Computed values

Sr2Ca2As2S (I4/mmm) by hybrid DFT (HSE06) => theoretical density 3.436 g cm⁻³, average nearest-neighbor distance 2.820 angstrom, cell parameter a 5.090 angstrom, cell length c 16.31 angstrom, mean distance between the arsenic site and the 9 closest atoms 3.456 angstrom
B3PAsSb (Cm) by DFT (r2SCAN) => theoretical density 5.035 g cm⁻³, average nearest-neighbor distance 2.029 angstrom, cell parameter a 11.38 angstrom, lattice parameter b 3.426 angstrom, cell length c 4.866 angstrom, lattice angle β of the conventional cell 115.3 deg
LiCuSc2S4 (I-42m) by hybrid DFT (HSE06) => theoretical density 2.730 g cm⁻³, average nearest-neighbor distance 2.395 angstrom, cell parameter a 5.684 angstrom, cell length c 10.87 angstrom, mean distance between the sulfur site and the 4 closest atoms 2.426 angstrom
Be3Cd2STe4 (Cm, No. 8) by hybrid DFT (HSE06) => theoretical density 5.287 g cm⁻³, average nearest-neighbor distance 2.413 angstrom, cell parameter a 21.48 angstrom, lattice parameter b 4.070 angstrom, cell length c 5.903 angstrom, lattice angle β of the conventional cell 104.8 deg
AgHg2GaSe4 (I-42m, No. 121) by DFT (r2SCAN) => theoretical density 6.823 g cm⁻³, average nearest-neighbor distance 2.518 angstrom, cell parameter a 6.096 angstrom, cell length c 11.72 angstrom, mean distance between the mercury site and the 4 closest atoms 2.678 angstrom
AlNiF6 (R-3, No. 148) by DFT (r2SCAN) (remark: doubtful: two programs disagree under PBEsol) => theoretical density 3.800 g cm⁻³, cell parameter a 4.863 angstrom, cell length c 12.78 angstrom
TiSnPt2S7Te (Cm) by DFT (r2SCAN) => theoretical density 5.723 g cm⁻³, average nearest-neighbor distance 2.419 angstrom, cell parameter a 11.72 angstrom, lattice parameter b 7.331 angstrom, cell length c 7.200 angstrom, lattice angle β of the conventional cell 121.5 deg
Ag3Al (Pmm2, No. 25) by DFT (r2SCAN) => theoretical density 8.707 g cm⁻³, average nearest-neighbor distance 2.843 angstrom, cell parameter a 2.877 angstrom, lattice parameter b 4.630 angstrom, cell length c 5.020 angstrom, mean distance between the aluminum site and the 12 closest atoms 2.865 angstrom [experiment: Ag3Al (Mn type (cP20), P4332): density = 8.7 g/cm³]
In2HfN2 (R-3m, No. 166) by r2SCAN+D3(BJ) => theoretical density 8.355 g cm⁻³, average nearest-neighbor distance 2.343 angstrom, cell parameter a 3.245 angstrom, cell length c 28.52 angstrom, mean distance between the indium site and the 3 closest atoms 2.550 angstrom
PbSr3S4 (P4/mmm, No. 123) by hybrid DFT (HSE06) => theoretical density 4.554 g cm⁻³, average nearest-neighbor distance 3.000 angstrom, cell parameter a 4.254 angstrom, cell length c 12.05 angstrom, mean distance between the lead site and the 6 closest atoms 3.009 angstrom
HgInPTe (R3m) by DFT (r2SCAN) => theoretical density 6.540 g cm⁻³, average nearest-neighbor distance 2.602 angstrom, cell parameter a 4.345 angstrom, cell length c 22.08 angstrom, mean distance between the tellurium site and the 4 closest atoms 2.835 angstrom
MnBiSbO6 (P312, No. 149) by DFT (r2SCAN) => theoretical density 7.022 g cm⁻³, average nearest-neighbor distance 2.041 angstrom, cell parameter a 5.351 angstrom, cell length c 4.594 angstrom, average distance between Sb and its 6 nearest neighbours 2.005 angstrom, average distance between Bi and its 6 nearest neighbours 2.114 angstrom
SrZrO3 (strontium zirconium trioxide) (R-3, No. 148) by DFT (r2SCAN) => theoretical density 5.028 g cm⁻³, average nearest-neighbor distance 2.139 angstrom, cell parameter a 5.689 angstrom, cell length c 16.04 angstrom, mean distance between the strontium site and the 6 closest atoms 2.533 angstrom [experiment: SrZrO3 (Pnma): density = 5.48 g/cm³]
YMn2Pb2 (I4/mmm, No. 139) by DFT (r2SCAN) (remark: not the ground state) => theoretical density 8.412 g cm⁻³, average nearest-neighbor distance 2.902 angstrom, cell parameter a 4.370 angstrom, cell length c 12.68 angstrom, mean distance between the lead site and the 5 closest atoms 2.803 angstrom
Cd2Sn2SeTe3 (R3m) by DFT (PBEsol) => theoretical density 6.927 g cm⁻³, average nearest-neighbor distance 2.994 angstrom, cell parameter a 4.292 angstrom, cell length c 41.66 angstrom, mean distance between the cadmium site and the 6 closest atoms 2.975 angstrom
Mg2SiSe4 (Fd-3m, No. 227) by DFT (r2SCAN) => theoretical density 4.198 g cm⁻³, average nearest-neighbor distance 2.422 angstrom, cell parameter a 10.75 angstrom, average Se-site bond length (first coordination sphere) 2.313 angstrom
YAlO2S (P4mm) by hybrid DFT (HSE06) => theoretical density 4.117 g cm⁻³, average nearest-neighbor distance 2.047 angstrom, cell parameter a 3.643 angstrom, cell length c 5.467 angstrom, mean distance between the yttrium site and the 4 closest atoms 2.263 angstrom
LaCr2SiGeC (P4mm, No. 99) by DFT (r2SCAN) => theoretical density 6.401 g cm⁻³, average nearest-neighbor distance 2.323 angstrom, average distance between Si and its 14 nearest neighbours 2.941 angstrom, average distance between Ge and its 14 nearest neighbours 2.968 angstrom
BaLuTe2 (P4/mmm, No. 123) by DFT (r2SCAN) => theoretical density 6.724 g cm⁻³, average nearest-neighbor distance 3.260 angstrom, cell parameter a 4.636 angstrom, cell length c 6.521 angstrom, mean distance between the lutetium site and the 6 closest atoms 3.272 angstrom
Sc3CdGa2 (P4/mmm, No. 123) by DFT (r2SCAN) => theoretical density 5.449 g cm⁻³, average nearest-neighbor distance 2.913 angstrom, cell parameter a 3.373 angstrom, cell length c 10.36 angstrom, mean distance between the cadmium site and the 8 closest atoms 3.040 angstrom
SnHg5Se5Te (P3m1, No. 156) by DFT (r2SCAN) => theoretical density 9.125 g cm⁻³, average nearest-neighbor distance 2.868 angstrom, cell parameter a 4.129 angstrom, cell length c 20.26 angstrom, average Hg-site bond length (first coordination sphere) 2.924 angstrom
Ba2Bi2O2Te3 (C2/m, No. 12) by hybrid DFT (HSE06) => theoretical density 6.665 g cm⁻³, average nearest-neighbor distance 2.556 angstrom, cell parameter a 14.73 angstrom, lattice parameter b 4.388 angstrom, cell length c 10.09 angstrom, lattice angle β of the conventional cell 122.2 deg
Cd2Hg2S3Te (Pm, No. 6) by DFT (r2SCAN) => theoretical density 6.321 g cm⁻³, average nearest-neighbor distance 2.590 angstrom, cell parameter a 7.004 angstrom, lattice parameter b 4.298 angstrom, cell length c 7.415 angstrom, lattice angle β of the conventional cell 90.11 deg
In3AsS2Se4 (Cm) by r2SCAN+D3(BJ) => theoretical density 5.508 g cm⁻³, average nearest-neighbor distance 2.585 angstrom, cell parameter a 18.79 angstrom, lattice parameter b 3.867 angstrom, cell length c 6.675 angstrom, lattice angle β of the conventional cell 96.28 deg
La3LuSe4F4 (Imm2) by hybrid DFT (HSE06) => theoretical density 5.370 g cm⁻³, average nearest-neighbor distance 2.540 angstrom, cell parameter a 5.771 angstrom, lattice parameter b 8.551 angstrom, cell length c 12.33 angstrom, average distance between Lu and its 3 nearest neighbours 2.278 angstrom
Rb2KNaAu4Se2S2 (Imm2, No. 44) by hybrid DFT (HSE06) => theoretical density 5.496 g cm⁻³, average nearest-neighbor distance 2.645 angstrom, cell parameter a 6.552 angstrom, lattice parameter b 13.22 angstrom, cell length c 8.669 angstrom, average distance between K and its 13 nearest neighbours 3.728 angstrom
LiBaSb (P-6m2, No. 187) by DFT (PBEsol) => theoretical density 4.777 g cm⁻³, average nearest-neighbor distance 3.039 angstrom, cell parameter a 4.762 angstrom, cell length c 4.709 angstrom, mean distance between the antimony site and the 3 closest atoms 2.749 angstrom
AgAu2Al (P63/mmc) by DFT (r2SCAN) => theoretical density 12.27 g cm⁻³, average nearest-neighbor distance 2.691 angstrom, cell parameter a 4.351 angstrom, cell length c 8.730 angstrom, mean distance between the silver site and the 8 closest atoms 2.900 angstrom
BaMgGe (P4/nmm) by DFT (r2SCAN) => theoretical density 4.511 g cm⁻³, average nearest-neighbor distance 3.051 angstrom, cell parameter a 4.675 angstrom, cell length c 7.892 angstrom, mean distance between the germanium site and the 4 closest atoms 2.842 angstrom [experiment: density = 4.56 g/cm³ (anti-PbFCl type, from cell volume, X-ray), a = 4.64, c = 7.92 Å (anti-PbFCl type)]
Ga4AlSbAs4 (R3m, No. 160) by DFT (r2SCAN) => theoretical density 5.037 g cm⁻³, average nearest-neighbor distance 2.470 angstrom, cell parameter a 4.076 angstrom, cell length c 50.01 angstrom, mean distance between the antimony site and the 4 closest atoms 2.589 angstrom
NaAgCdGeO4 (I-4, No. 82) by DFT (r2SCAN) => theoretical density 5.386 g cm⁻³, average nearest-neighbor distance 1.953 angstrom, cell parameter a 4.753 angstrom, cell length c 10.37 angstrom, mean distance between the germanium site and the 4 closest atoms 1.765 angstrom
CaLaGa4 (Imm2, No. 44) by DFT (r2SCAN) (remark: doubtful: two programs disagree under PBEsol) => theoretical density 5.730 g cm⁻³